| Compound | Symmetry | Functional | Remark | Result |
|---|---|---|---|---|
| NiCuSe2S2 | P2/m | DFT (PBE) | - | volume per atom 18 Å³ per atom |
| ordered Sn0.25Si0.75O2 | C2 | LAK | doubtful: it includes the strain energy of another functional's geometry | E_form -2.7 eV atom⁻¹ |